Computed values

Calculations on FeMg$_2$O$_3$ in P$\bar{3}$m1 with HSE06 yield a theoretical density of 4.42 g/cc and a formation energy ΔE$_{cp}$ relative to the most competing phases of 3 meV per atom.
With r2SCAN+rVV10, we obtain for the As$_4$BrC$_{12}$F$_{31}$N$_{12}$ (1$\bar{1}$0) surface in P1 an E$_{surf}$ of 0.13 J/m2.
With the study of adsorption in HSE06 (starting from r2SCAN's structures), we obtain for the Sc2S3-type lutetium(III) selenide (010) surface an E$_{ad}$ of O using HSE06 of 1.26 eV, an E$_{ad}$ of S using HSE06 of 0.00 eV and a HSE06 adsorption energy of O relative to that of S of 1.26 eV.
Calculations on interstitial C in Ni3Ga2Ge in P6/mmm with r²SCAN yield a C–host binding energy for a single guest atom of -2.84 eV, a ΔV on adding one C atom of 3.5 Å^3 and a Δμ$_{tot}$ of the cell upon incorporation of a single C atom of 0.00 μB.
Calculations on the MgNiO$_3$ (0001) surface in P$\bar{3}$1c with HSE06, as a correction to r2SCAN+rVV10 yield a HSE06-calculated ionization energy (IE) of 9.29 eV and an electron affinity χ of the lowest-energy surface calculated with HSE06 of 6.46 eV.
With r2SCANh, we obtain for Cd$_2$Cs$_2$O$_3$ in P2$_1$/m a formation energy from the elements of -1.22 eV/atom.
With r²SCAN, we obtain for N$_7$Ti$_5$ in P4/mmm a Wulff-averaged surface energy of 0.85 J/m2, a proportion of the equilibrium particle surface occupied by the dominant facet type of 53 %, a degree of flatness of the equilibrium particle shape of 2.5, a crystal elongation from the Wulff construction of 1, a degree of sphericity of the equilibrium crystal habit of 0.75 and an E$_f$ of a 5 nm nanoparticle of -1.468 eV/atom.
With r²SCAN, we obtain for NbNiSi in Pnma a magnetic moment per atom of 0.00 Bohr magnetons per atom.
Calculations on GdMgSn in I4/mmm with r²SCAN yield a theoretical density of 6.38 g/cc, a formation energy ΔE$_{cp}$ relative to the most competing phases of -57 meV per atom, a cohesive energy of the solid of 3.65 eV/atom and a total DOS at the Fermi energy of 0.33 per eV per atom.
With r2SCAN+rVV10, we obtain for Hg$_{23}$Se$_3$ in P3m1 a theoretical density of 11.80 g/cc, a cohesive energy of the solid of 0.97 eV/atom and a total DOS at the Fermi energy of 0.29 per eV per atom.
With the study of doping limits (r2SCAN, against HSE06's band edges), we obtain for TlScO3 in R3c a lowest Fermi level attainable by p-type doping, referenced to the VBM of 0.96 eV and an n-type Fermi-level limit below E$_C$ of -0.51 eV.
As measured, Ni3Si2 (orthorhombic, Cmc21) has a formation enthalpy of -224 kJ/mol, or -0.464 eV/atom (298 K). Calculations on Ni$_3$Si$_2$ in R$\bar{3}$m with r²SCAN yield a formation energy from the elements of -0.46 eV/atom.
With PBEsol, with faces that a learned potential relaxed and DFT didn't, we obtain for HgIn$_2$P$_4$Sn in I$\bar{4}$ a formation energy of a 5 nm nanoparticle from MLIP-relaxed slabs (no DFT relaxation) of 0.073 eV/atom.
Calculations on OSn$_3$Zr$_5$ in P6$_3$/mcm with r²SCAN yield a compression modulus of 130 GPa.
Calculations on the Si$_2$Zr$_3$ (111) surface in P4/mbm with r²SCAN yield a work function Φ of 4.05 eV.
Calculations on Zn3Al2P4 in P-42c with r²SCAN yield a magnetic moment per atom of 0.00 Bohr magnetons per atom.